{"compound": "ZnO", "space_group": "F-43m", "measured": "band gap = 3.27 eV (zinc blende)", "method": "HSE06@PBE", "calculated energy gap [eV]": 2.44}